Computed values

When a single Cu adatom on Al(111) with Zr in a quarter of its top layer is calculated with r2SCAN+rVV10 (remark: this method missed its lab check on metal adatoms; the added element's arrangement is assumed; one such structure, met by chance), the adsorption energy of the atom from vacuum, after it has incorporated into or reconstructed the surface is -3.888 eV.